Computed values

According to r2SCAN meta-GGA, a Ga atom (bonded to 5 O; 3.84 Å from the defect) at an O vacancy (charge +2; the missing O was bonded to 1 In and 2 Ga; nearest metals Ga at 2.1 Å, Ga at 2.3 Å, In at 3.2 Å, In at 3.4 Å and Ga at 3.5 Å) in amorphous In-Ga-Zn oxide (In:Ga:Zn = 1:2:1) (remark: such values missed their lab check; a learned potential made the glass; the structure isn't a minimum in HSE06; includes a lasting rearrangement of the glass) has a ⁷¹Ga C_Q of -17.8 MHz and an electric-field-gradient (EFG) asymmetry η of 0.51.